Formula & Space group & Functional & Heat of formation [eV per atom] & measured \\
\hline
NaNdSe2 & P-3m1 & r2SCAN+rVV10 & -1.9 & - \\
Li$_{3}$Sn & R$\bar{3}$m, No. 166 & r2SCAN meta-GGA & -0.4 & - \\
CoAuCl$_{3}$ & R$\bar{3}$c, No. 167 & r2SCAN meta-GGA & -0.6 & - \\
CdGaCl$_{4}$ & P$\bar{1}$, No. 2 & rev-vdW-DF2 & -1.1 & - \\
Co$_{3}$PdH & Pm$\bar{3}$m, No. 221 & DFT (PBE) & 0.1 & - \\
Na$_{4}$(N$_{3}$)I$_{3}$ & P$\bar{3}$m1, No. 164 & DFT (PBE) & -0.7 & - \\
LuGaF6 & Fm-3m & r2SCAN0 & -3.7 & - \\
AgFe$_{3}$O$_{6}$ & P6$_{3}$/mcm, No. 193 & r2SCAN+U & -1.1 & - \\
V$_{4}$TcAs$_{4}$ & I4/m, No. 87 & r2SCAN meta-GGA & -0.6 & - \\
Ac4Ni3O9 & I4mm & r2SCAN meta-GGA & -2.7 & - \\
CaV$_{2}$O$_{5}$ & Cmcm, No. 63 & r2SCAN+rVV10 & -2.9 & - \\
RbCdAs & P4/nmm, No. 129 & r2SCAN+rVV10 & -0.5 & - \\
Ta$_{2}$V$_{3}$B$_{10}$ & P6/mmm, No. 191 & DFT (PBE) & -0.7 & - \\
BeSiAsP & I2$_{1}$2$_{1}$2$_{1}$, No. 24 & r2SCAN meta-GGA & -0.4 & - \\
Nb$_{5}$Si$_{2}$B & Ima2, No. 46 & DFT (PBE) & -0.7 & - \\
TlCl (thallium chloride) & P6$_{3}$/mmc, No. 194 & r2SCAN+rVV10 & -1.1 & TlCl (Pm-3m): formation enthalpy = -49.37 kcal/mol (298 K) \\
rinneite K$_{3}$NaFeCl$_{6}$ & - & r2SCAN+U+rVV10 & -2.0 & - \\
EuRu$_{2}$Ge$_{2}$ & I4/mmm, No. 139 & r2SCAN meta-GGA & -0.6 & - \\
TlCuW$_{2}$O$_{8}$ & P2, No. 3 & r2SCAN meta-GGA & -1.8 & - \\
CuSiS & P$\bar{3}$m1, No. 164 & r2SCAN meta-GGA & -0.2 & - \\
Li$_{3}$TlO$_{2}$ & C2/m, No. 12 & r2SCANh & -1.6 & - \\
LiSn$_{2}$Cl$_{5}$ & P1, No. 1 & HSEsol & -1.2 & - \\
ThNbN3 & Pnma & DFT (PBE) & -1.3 & - \\
MnGa$_{2}$Se$_{4}$ (manganese gallium selenide) & I$\bar{4}$, No. 82 & r2SCAN+rVV10 & -0.8 & - \\